Computed values

Crystal & Space group & Theory & Result \\
\hline
TiRb2TeO6 & R3 & r2SCAN meta-GGA & rms thermal displacement of O atoms parallel to c at 298 K 0.100 Å; u_rms of O perpendicular to c at 298 K 0.097 Å \\
ε-V4Ag2O11 & - & r2SCAN meta-GGA & RMS atomic displacement (Ag, a axis, 298 K) 0.118 Å; √⟨u_b²⟩ of Ag at 298 K 0.101 Å; rms thermal displacement of Ag atoms parallel to c at 298 K 0.115 Å; RMS atomic displacement (V, a axis, 298 K) 0.088 Å; √⟨u_b²⟩ of V at 298 K 0.066 Å; rms thermal displacement of V atoms parallel to c at 298 K 0.078 Å \\
Sn2ZnMgAs4 & I-4 & r2SCAN+rVV10 & rms thermal displacement of Mg atoms parallel to c at 298 K 0.118 Å; u_rms of Mg perpendicular to c at 298 K 0.117 Å; rms thermal displacement of Zn atoms parallel to c at 298 K 0.118 Å; u_rms of Zn perpendicular to c at 298 K 0.118 Å; rms thermal displacement of Sn atoms parallel to c at 298 K 0.098 Å; u_rms of Sn perpendicular to c at 298 K 0.103 Å \\
K2ZnGe2O6 & C2221 & r2SCAN meta-GGA & RMS atomic displacement (K, a axis, 298 K) 0.146 Å; √⟨u_b²⟩ of K at 298 K 0.163 Å; rms thermal displacement of K atoms parallel to c at 298 K 0.153 Å; RMS atomic displacement (Zn, a axis, 298 K) 0.107 Å; √⟨u_b²⟩ of Zn at 298 K 0.090 Å; rms thermal displacement of Zn atoms parallel to c at 298 K 0.096 Å \\
Sc2VO8As & I-4m2 & r2SCAN meta-GGA & rms thermal displacement of O atoms parallel to c at 298 K 0.083 Å; u_rms of O perpendicular to c at 298 K 0.093 Å \\
C2H8Cl2MnN4O2 & Iba2 & r2SCAN+rVV10 & RMS atomic displacement (O, a axis, 298 K) 0.129 Å; √⟨u_b²⟩ of O at 298 K 0.115 Å; rms thermal displacement of O atoms parallel to c at 298 K 0.193 Å; RMS atomic displacement (N, a axis, 298 K) 0.158 Å; √⟨u_b²⟩ of N at 298 K 0.147 Å; rms thermal displacement of N atoms parallel to c at 298 K 0.216 Å \\
ZnO2H2 & P212121 & r2SCAN meta-GGA & RMS atomic displacement (H, a axis, 298 K) 0.158 Å; √⟨u_b²⟩ of H at 298 K 0.163 Å; rms thermal displacement of H atoms parallel to c at 298 K 0.150 Å \\
Al2SrSb2O7 & R32 & r2SCAN meta-GGA & rms thermal displacement of O atoms parallel to c at 298 K 0.117 Å; u_rms of O perpendicular to c at 298 K 0.108 Å \\
trigonal Se & P3121 & r2SCAN+rVV10 & rms thermal displacement of Se atoms parallel to c at 298 K 0.112 Å; u_rms of Se perpendicular to c at 298 K 0.156 Å \\
AgMnF6 & P-1 & r2SCAN+U & RMS atomic displacement (F, a axis, 298 K) 0.138 Å; √⟨u_b²⟩ of F at 298 K 0.143 Å; rms thermal displacement of F atoms parallel to c at 298 K 0.139 Å \\
Ga2Ag2Te3S & C2 & r2SCAN+rVV10 & RMS atomic displacement (Te, a axis, 298 K) 0.130 Å; √⟨u_b²⟩ of Te at 298 K 0.120 Å; rms thermal displacement of Te atoms parallel to c at 298 K 0.118 Å; RMS atomic displacement (S, a axis, 298 K) 0.109 Å; √⟨u_b²⟩ of S at 298 K 0.123 Å; rms thermal displacement of S atoms parallel to c at 298 K 0.121 Å \\
Mg2Si2AsP3 & C2 & r2SCAN meta-GGA & RMS atomic displacement (Mg, a axis, 298 K) 0.117 Å; √⟨u_b²⟩ of Mg at 298 K 0.101 Å; rms thermal displacement of Mg atoms parallel to c at 298 K 0.101 Å; RMS atomic displacement (Si, a axis, 298 K) 0.082 Å; √⟨u_b²⟩ of Si at 298 K 0.083 Å; rms thermal displacement of Si atoms parallel to c at 298 K 0.083 Å \\